Task: estimate the r²SCAN result for orthorhombic Ba1 Ge2 Li1 in #62.
Answer: highest phonon energy ħω_max 40 meV